First-principles data

Within HSE06, LaNiRuSn2 (I-4m2, tetragonal) is found to have a density of states within about 0.2 eV of the Fermi level of 0.361 states/eV per atom, a shear modulus (Hill average) of 49.40 GPa, a Young's modulus (Hill average) of 128.0 GPa, an elastic constant C11 of 155.2 GPa, an elastic constant C12 of 80.25 GPa and an elastic constant C13 of 79.80 GPa.